Calculated properties

RuNiAl3 (space group I4mm), (110) surface, 8.6 Å film | DFT-PBEsol | surface energy γ 1.8 J/m2
Li3In (space group Fm-3m), (110) surface, 9.4 Å film | DFT-PBE | average nearest-neighbour interatomic distance 2.828 Å | separation of the film's two opposite outermost atomic planes 7.406 Å | closest atom–atom distance 2.788 Å